Relaxed structures from a DFT study of gaseous MnCp(CO)(PF3); name: carbonyl(cyclopentadienyl)(trifluorophosphine)manganese

They can include metastable forms and fragments. An ion may have rearranged or come apart. Learned potentials proposed many of the starting structures.

The neutral form of MnCp(CO)(PF3) (6 C, 3 F, 5 H, 1 Mn, 1 O and 1 P atoms, triplet), relaxed in ωB97X-D3(BJ):
17
pbc="F F F"
Mn 0.07 0.143 -0.543
C -0.82 -0.643 1.227
C 0.417 0.02 1.557
C 0.274 1.393 1.227
C -1.022 1.58 0.667
C -1.707 0.331 0.7
H -1.045 -1.694 1.405
H 1.284 -0.447 2.023
H 1.036 2.164 1.339
H -1.431 2.523 0.304
H -2.719 0.152 0.337
C -0.003 1.091 -2.133
O -0.074 1.719 -3.087
F 1.451 -2.675 -0.016
P 1.141 -1.594 -1.114
F 0.554 -2.574 -2.192
F 2.594 -1.489 -1.701

The cation of MnCp(CO)(PF3) (6 C, 3 F, 5 H, 1 Mn, 1 O and 1 P atoms, charge +1, quartet), relaxed in ωB97X-D3(BJ):
17
pbc="F F F"
Mn 0.105 0.205 -0.506
C 0.141 1.511 1.281
C -1.198 1.412 0.758
C -1.612 0.06 0.855
C -0.51 -0.696 1.355
C 0.558 0.221 1.657
H 0.725 2.429 1.36
H -1.803 2.249 0.405
H -2.581 -0.341 0.556
H -0.51 -1.765 1.572
H 1.528 -0.05 2.077
C 0.273 1.381 -2.075
O 0.354 2.083 -2.95
F 1.974 -2.462 -0.522
P 0.956 -1.719 -1.408
F -0.102 -2.81 -1.661
F 1.702 -1.707 -2.755

The anion of MnCp(CO)(PF3) (6 C, 3 F, 5 H, 1 Mn, 1 O and 1 P atoms, charge -1, doublet), relaxed in ωB97X-D3(BJ):
17
pbc="F F F"
Mn 0.009 -0.032 -0.487
C -0.74 1.613 0.67
C -1.842 0.757 0.335
C -1.617 -0.507 0.941
C -0.364 -0.463 1.612
C 0.174 0.858 1.461
H -0.629 2.654 0.369
H -2.707 1.035 -0.269
H -2.257 -1.385 0.843
H 0.098 -1.281 2.165
H 1.117 1.21 1.879
C -0.119 0.404 -2.186
O -0.21 0.727 -3.314
F 2.902 -1.172 0.2
P 1.714 -1.058 -0.892
F 1.779 -2.649 -1.213
F 2.691 -0.71 -2.115

The neutral form of Mn(CO)(PF3) (1 C, 3 F, 1 Mn, 1 O and 1 P atoms, quartet), relaxed in ωB97X-D3(BJ):
7
pbc="F F F"
Mn -0.389 -0.183 0.776
C -1.194 -0.58 2.41
O -1.687 -0.824 3.416
F -0.282 0.233 -2.463
P 0.559 0.274 -1.134
F 1.226 1.681 -1.368
F 1.766 -0.601 -1.637

The cation of Mn(CO)(PF3) (1 C, 3 F, 1 Mn, 1 O and 1 P atoms, charge +1, quintet), relaxed in ωB97X-D3(BJ):
7
pbc="F F F"
Mn -0.389 -0.196 0.811
C -1.292 -0.635 2.581
O -1.789 -0.88 3.555
F -0.253 0.241 -2.536
P 0.649 0.304 -1.292
F 1.234 1.724 -1.38
F 1.84 -0.559 -1.739

The anion of Mn(CO)(PF3) (1 C, 3 F, 1 Mn, 1 O and 1 P atoms, charge -1, quintet), relaxed in ωB97X-D3(BJ):
7
pbc="F F F"
Mn -0.275 -1.924 0.416
C -1.033 -0.404 1.331
O -1.49 0.522 1.882
F -0.524 0.948 -1.287
P 0.494 -0.107 -0.624
F 1.327 1.012 0.179
F 1.501 -0.047 -1.897

The neutral form of MnCp(PF3) (5 C, 3 F, 5 H, 1 Mn and 1 P atoms, quintet), relaxed in ωB97X-D3(BJ):
15
pbc="F F F"
Mn -0.588 0.437 -0.304
C -0.56 -0.734 1.643
C -1.175 -1.514 0.619
C -0.18 -1.793 -0.366
C 1.041 -1.189 0.053
C 0.805 -0.536 1.291
H -1.047 -0.375 2.551
H -2.203 -1.878 0.616
H -0.323 -2.39 -1.268
H 1.991 -1.226 -0.48
H 1.542 0.02 1.87
F 0.796 3.33 -0.437
P -0.03 2.307 -1.297
F -0.982 3.387 -1.948
F 0.913 2.154 -2.543

The cation of MnCp(PF3) (5 C, 3 F, 5 H, 1 Mn and 1 P atoms, charge +1, sextet), relaxed in ωB97X-D3(BJ):
15
pbc="F F F"
Mn 0.307 0.037 -0.373
C -0.761 -1.297 1.106
C -1.74 -0.574 0.362
C -1.561 0.816 0.63
C -0.471 0.952 1.541
C 0.024 -0.353 1.835
H -0.65 -2.382 1.137
H -2.511 -1.01 -0.276
H -2.171 1.629 0.233
H -0.1 1.888 1.962
H 0.839 -0.591 2.52
F 1.553 1.258 -3.333
P 1.88 0.19 -2.282
F 2.025 -1.077 -3.136
F 3.337 0.514 -1.926

The anion of MnCp(PF3) (5 C, 3 F, 5 H, 1 Mn and 1 P atoms, charge -1, quartet), relaxed in ωB97X-D3(BJ):
15
pbc="F F F"
Mn -0.425 0.647 0.031
C -0.226 -0.925 1.685
C -1.13 -1.427 0.7
C -0.384 -1.678 -0.488
C 0.971 -1.329 -0.241
C 1.072 -0.869 1.1
H -0.48 -0.661 2.714
H -2.195 -1.618 0.843
H -0.785 -2.058 -1.429
H 1.786 -1.377 -0.964
H 1.982 -0.518 1.588
F 0.146 3.841 -0.354
P -0.151 2.368 -1.021
F -1.241 3.028 -2.058
F 1.06 2.576 -2.105
